DFT results

Compound  System  Method  Remark  Result
α-quartz SiO2(0001) with 9.7 geminal silanols per nm²  surface O atom (bonded to Si; accepting an H bond from N, accepting an H bond from O; 0.1 Å below the adsorbate-free surface's top heavy atom) beside reacted Sn(NMe2)4 (turned into C8H26N4Sn (with H2 from the slab, on O)), coverage 0.70 per nm²  r2SCAN+rVV10  other products may be lower  bond length O-Si 1.58 Å; hydrogen-bond length from H to its acceptor (accepted from O) 1.43 Å; hydrogen-bond length from H to its acceptor (accepted from N) 1.57 Å
initially bare wurtzite ZnO(10-10) slab with 0.7 adsorbed HBr per nm²  1.34 nm² surface cell  RPBE//r2SCAN+rVV10  -  shift of the vacuum level from the unmodified surface (against the potential deep in the slab) 0.12 eV